Computed values

| Formula | Method | Remark | Log10 of the forward rate constant in s⁻¹ (200 °C) | Log10 of the forward rate constant in s⁻¹ (300 °C) | Log10 of the forward rate constant in s⁻¹ (400 °C) | Log10 of the backward rate constant in s⁻¹ (300 °C, per site at unit coverages) |
|---|---|---|---|---|---|---|
| cyclo[C(CH3)CH2CH2CH2CH2]* + * → cyclo[C(CH3)CH2CH2CH2CH]* + H* over Ru(0001) | harmonic transition-state theory on optB88-vdW//rev-vdW-DF2 | the same calculation in rev-vdW-DF2 missed its lab check on barriers | 10.0 | 10.7 | 11.1 | 4.6 |
| loss of one H atom from adsorbed CH3CHCHC to the Mo(110) surface, leaving CH2CHCHC* and H* | harmonic transition-state theory on RPBE//rev-vdW-DF2 | - | 8.0 | 8.8 | 9.4 | 3.9 |